DFT results

Crystal, System, Theory, "Shortest Er–Te bond length, q = 0 [Å]", "Er displacement from the ideal lattice site, charge state 0 [Å]"
rhombohedral Sb2Te3, Er_Sb center, DD-RSH-CAM, 3.06, 0.13